{"formula": "reaction Ir(CH2CHCHCH2)(Cp)* → Ir(CH2CHCHCH2)* + (Cp)* on Ir(211) precovered with 5.5 H per nm²", "case": "1.82 nm² cell", "xc": "rev-vdW-DF2", "remark": "the barrier may be far too high, as the path may not begin at the reactant's lowest pose; DFT didn't follow the whole path", "dTS(Ir-C), breaking bond [Å]": 2.13, "rigid-slab imaginary frequency at the first-order saddle point, given as a positive number [cm-1]": 98, "net charge on the adsorbate at the saddle point (Bader partitioning) [e]": -0.10, "ΔE_ZPE‡ for the forward reaction [eV]": -0.14}